DFT results

| compound | space group | case | observed | theory | density ρ [g cm⁻³] | average nearest-neighbor distance [angstrom] | lattice constant a [angstrom] | lattice constant c [angstrom] | shortest interatomic distance involving Ta [angstrom] |
|---|---|---|---|---|---|---|---|---|---|
| ferroelectric LiTaO3 | R3c | started as Cc | density 7.45 g/cm³ (3m, single crystal), a = 5.154, c = 13.784 Å (298 K, melt Ta/Li ratio 1.000) | PBE | 7.225 | 1.956 | 5.193 | 13.93 | 1.929 |